DFT results

r2SCAN+D3(BJ) run on 1T-NbTe2 in P-3m1, at 1 GPa finished: min. optical phonon freq. at Γ (imag. as negative) = 114.3 1/cm
r2SCAN+rVV10 run on HfWS2Se2 in C2/m, #12, lattice fixed to that of HfTiS2Se2 finished: mean NN distance = 2.512 Å, average of the 6 shortest interatomic distances from the W site = 2.539 Å
rMS-RPBEl run on TiAuZn4 in P6/mmm finished: V/N = 15.2 Å³/atom
LDA run on Cs2HgTe in Fm-3m, #225 finished: formation energy per atom = -0.78 eV per atom
r2SCAN run on KLi2SbSe2S2 in Fmm2, #42 finished: directional harmonic mean hole mass ⟨1/m_h*⟩⁻¹ = 1.497 m_e, maximum zone-centre vibrational frequency of the computational cell = 376.1 1/cm, enthalpy of mixing ΔH_mix from the I-42m end members KLi2SbSe4 and KLi2SbS4 = 5.487 meV atom⁻¹
LDA run on ordered Sn0.5Si0.25Ge0.25O2 in I-4m2, #119 finished: single-crystal elastic constant C13 = 141.6 GPa, single-crystal elastic constant C33 = 437.9 GPa, single-crystal elastic constant C44 = 76.47 GPa, VRH Poisson's ratio = 0.329, isotropic aggregate V_P = 7.244 km/s, transverse acoustic velocity v_T in polycrystalline form = 3.658 km/s
r2SCAN run on Ti4IrPt in P4/mmm, #123 finished: electrical resistivity at 300 K = 19.0 uOhm cm
PBEsol run on K2TlAsCl6 in R3, -0.8% biaxial strain in the (11-20) plane finished: min. optical phonon freq. at Γ (imag. as negative) = 49.11 1/cm